DFT results

formula, case, method, remark, "In 1s binding energy shift without final-state effects, relative to the In average in the defect-free film [eV]", initial-state In 1s core-level binding energy shift relative to the same atom in the defect-free structure [eV]
a-In-Zn-O (cation ratio In:Zn = 2:1), "In atom (bonded to 6 O; 3.47 Å from the defect) at interstitial H (charge -1; as H on metal; nearest metals In at 1.8 Å, In at 2.0 Å, Zn at 2.9 Å, Zn at 3.1 Å and In at 3.4 Å)", r²SCAN, "not checked against measurements; a learned potential made the glass; usually not the lowest form at this charge; without the cell's charged background, about 0.2 eV higher per unit of positive charge; with the core hole its sign may differ", -0.41, -0.15